{"compound": "BiNpBr6", "space_group": "C2/m", "system": "237Np Mössbauer spectrum", "method": "r2SCAN+rVV10", "isomer shift against NpAl2 (Np) [mm/s]": 28}
{"compound": "KNpN2", "space_group": "C2/m", "system": "237Np Mössbauer spectrum", "method": "DFT (r2SCAN)", "isomer shift against NpAl2 (Np) [mm/s]": -20}
{"compound": "orthorhombic LaLiNp2O8", "space_group": "Cmmm", "system": "237Np nuclear gamma resonance (NGR) spectrum", "method": "DFT (r2SCAN)", "isomer shift against NpAl2 (Np) [mm/s]": -55}
{"compound": "monoclinic Ag2K2NpTe4", "space_group": "C2/m", "system": "237Np nuclear gamma resonance (NGR) spectrum", "method": "r2SCAN+rVV10", "isomer shift against NpAl2 (Np) [mm/s]": 8}
{"compound": "orthorhombic In2NpO8Sb", "space_group": "Cmmm", "system": "237Np nuclear gamma resonance (NGR) spectrum", "method": "DFT (r2SCAN)", "isomer shift against NpAl2 (Np) [mm/s]": -34}
{"compound": "monoclinic Br6Cu2Np", "space_group": "P21/c", "system": "237Np nuclear gamma resonance (NGR) spectrum", "method": "r2SCAN+rVV10", "isomer shift against NpAl2 (Np) [mm/s]": 2}
{"compound": "monoclinic Li2NpTe4Y", "space_group": "P2/m", "system": "237Np nuclear gamma resonance (NGR) spectrum", "method": "r2SCAN+rVV10", "isomer shift against NpAl2 (Np) [mm/s]": 23}
{"compound": "monoclinic CsI8Na2Np", "space_group": "P2/m", "system": "237Np nuclear gamma resonance (NGR) spectrum", "method": "DFT (r2SCAN)", "isomer shift against NpAl2 (Np) [mm/s]": 3}
{"compound": "monoclinic BrNpO2", "space_group": "P21/m", "system": "237Np nuclear gamma resonance (NGR) spectrum", "method": "r2SCAN+rVV10", "isomer shift against NpAl2 (Np) [mm/s]": -32}
{"compound": "trigonal Cl6NaNpRb", "space_group": "P-31c", "system": "237Np nuclear gamma resonance (NGR) spectrum", "method": "DFT (r2SCAN)", "isomer shift against NpAl2 (Np) [mm/s]": -5}
{"compound": "Ba2NpMoO6", "space_group": "I4/m", "system": "237Np Mössbauer spectrum", "method": "DFT (r2SCAN)", "isomer shift against NpAl2 (Np) [mm/s]": -32}
{"compound": "orthorhombic F8NpSrTl2", "space_group": "Pmmm", "system": "237Np nuclear gamma resonance (NGR) spectrum", "method": "DFT (r2SCAN)", "isomer shift against NpAl2 (Np) [mm/s]": -4}
{"compound": "trigonal Cl6KNpPb", "space_group": "P-31c", "system": "237Np nuclear gamma resonance (NGR) spectrum", "method": "DFT (r2SCAN)", "isomer shift against NpAl2 (Np) [mm/s]": 30}
{"compound": "Rb3LiNp2S6", "space_group": "C2/m", "system": "237Np Mössbauer spectrum", "method": "r2SCAN+rVV10", "isomer shift against NpAl2 (Np) [mm/s]": -4}
{"compound": "monoclinic C3Na4NpO11", "space_group": "Cc", "system": "237Np nuclear gamma resonance (NGR) spectrum", "method": "DFT (r2SCAN)", "isomer shift against NpAl2 (Np) [mm/s]": -49}
{"compound": "rhombohedral CsNpSeTe", "space_group": "R3m", "system": "237Np nuclear gamma resonance (NGR) spectrum", "method": "r2SCAN+rVV10", "isomer shift against NpAl2 (Np) [mm/s]": 25}
{"compound": "rhombohedral Li4NpSe8Y3", "space_group": "R-3m", "system": "237Np nuclear gamma resonance (NGR) spectrum", "method": "DFT (r2SCAN)", "isomer shift against NpAl2 (Np) [mm/s]": 22}
{"compound": "trigonal CeNiNpO6", "space_group": "P-31c", "system": "237Np nuclear gamma resonance (NGR) spectrum", "method": "DFT (r2SCAN)", "isomer shift against NpAl2 (Np) [mm/s]": -61}
{"compound": "monoclinic ordered K1.5Na0.5NpTe3", "space_group": "C2/m", "system": "237Np nuclear gamma resonance (NGR) spectrum", "method": "r2SCAN+rVV10", "isomer shift against NpAl2 (Np) [mm/s]": 8}
{"compound": "trigonal Cl9Li2NpRb3", "space_group": "P-3m1", "system": "237Np nuclear gamma resonance (NGR) spectrum", "method": "DFT (r2SCAN)", "isomer shift against NpAl2 (Np) [mm/s]": -5}
{"compound": "rhombohedral Eu6NpO12", "space_group": "R-3", "system": "237Np nuclear gamma resonance (NGR) spectrum", "method": "DFT (r2SCAN)", "isomer shift against NpAl2 (Np) [mm/s]": -61}
{"compound": "monoclinic NpPu2Rb2S6", "space_group": "C2/m", "system": "237Np nuclear gamma resonance (NGR) spectrum", "method": "r2SCAN+rVV10", "isomer shift against NpAl2 (Np) [mm/s]": 0.00}
{"compound": "monoclinic K2NpPa2Se6", "space_group": "C2/m", "system": "237Np nuclear gamma resonance (NGR) spectrum", "method": "r2SCAN+rVV10", "isomer shift against NpAl2 (Np) [mm/s]": 23}
{"compound": "La3NpO4Cl4", "space_group": "P4mm", "system": "237Np Mössbauer spectrum", "method": "DFT (r2SCAN)", "isomer shift against NpAl2 (Np) [mm/s]": 30}
{"compound": "trigonal NpRh3Zn2", "space_group": "P-3m1", "system": "237Np nuclear gamma resonance (NGR) spectrum", "method": "DFT (r2SCAN)", "isomer shift against NpAl2 (Np) [mm/s]": -31}
{"compound": "monoclinic MnNp2Se6Tl2", "space_group": "C2/m", "system": "237Np nuclear gamma resonance (NGR) spectrum", "method": "r2SCAN+rVV10", "isomer shift against NpAl2 (Np) [mm/s]": -1}
{"compound": "triclinic Ac2NiNpO8", "space_group": "P-1", "system": "237Np nuclear gamma resonance (NGR) spectrum", "method": "DFT (r2SCAN)", "isomer shift against NpAl2 (Np) [mm/s]": -75}
{"compound": "monoclinic CeN4Na2Np", "space_group": "P2/m", "system": "237Np nuclear gamma resonance (NGR) spectrum", "method": "DFT (r2SCAN)", "isomer shift against NpAl2 (Np) [mm/s]": -45}
{"compound": "monoclinic Cl6NaNp", "space_group": "C2/m", "system": "237Np nuclear gamma resonance (NGR) spectrum", "method": "r2SCAN+rVV10", "isomer shift against NpAl2 (Np) [mm/s]": -26}
{"compound": "BaInNpO6", "space_group": "P-31c", "system": "237Np Mössbauer spectrum", "method": "DFT (r2SCAN)", "isomer shift against NpAl2 (Np) [mm/s]": -81, "quadrupole coupling (Np) [mm/s]": 4.25, "field gradient Vzz (Np) [×10²¹ V/m²]": 2.17, "field gradient's asymmetry (Np)": 0.00}
{"compound": "rhombohedral K3NpPu3Te8", "space_group": "R-3m", "system": "237Np nuclear gamma resonance (NGR) spectrum", "method": "r2SCAN+rVV10", "isomer shift against NpAl2 (Np) [mm/s]": 2}
{"compound": "NpPuBr5", "space_group": "P21/m", "system": "237Np Mössbauer spectrum", "method": "r2SCAN+rVV10", "isomer shift against NpAl2 (Np) [mm/s]": 33}